First-principles data

Formula & Case & Method & Remark & Binding energy to the surface (negative if bound) [eV] \\
\hline
Co(CO)$_3$(NO) on the (101) face of low-cristobalite SiO$_2$ bearing 4.9 single silanol groups per nm² & molecular adsorption, coverage 0.61 nm⁻² & r2SCAN+rVV10 & this method missed its lab check & -0.53 \\